Task: estimate the BEEF-vdW result for Au4Ag2CdSn2 (Cm, No. 8).
Answer: D(E) averaged from about 0.4 eV below to about 0.4 eV above EF 0.331 states/eV per atom

Q: What does r²SCAN give for copper replacing gold (6-fold site) in Ni3Au3Te8 (R-3m, No. 166) (1 in 6)?
A: The D(E) averaged from about 0.4 eV below to about 0.4 eV above EF is 0.615 states/eV per atom.